Calculated properties

* W2MoO9 [#65]: HSE06@PBE calculated smallest direct gap 2.564 eV
* MgHfInC [#187]: r²SCAN density of states within about 0.2 eV of the Fermi level 0.267 states/eV per atom
* GeSi4C5 [#156], cell parameters taken from SnSi4C5: PBE0@PBE calculated band gap 3.12 eV
* Fe3CoPtNi [#99]: revPBE density of states within about 0.2 eV of the Fermi level 0.907 states/eV per atom, spin polarisation near the Fermi level -63.04 %, largest spin moment on one atom 2.773 μB